Simulation summary

* (101) surface of α-cristobalite SiO2 with a single-silanol density of 4.9 nm⁻², O atom (in Cl2HHfO2; bonded to O and Hf; accepting an H bond from O) of the adsorbed product of the step O-HfCl3* + H2O2 → O-HfCl2(OOH)* + HCl (earlier: HfCl4 binds at O-H and loses Cl as HCl), coverage 0.61 per nm²: r²SCAN ΔSCF on r²SCAN+rVV10 geometries (remark: its lab check passed, but had no case like this; the product may have lower forms) ΔBE_initial(O 1s) vs. substrate peak 1.53 eV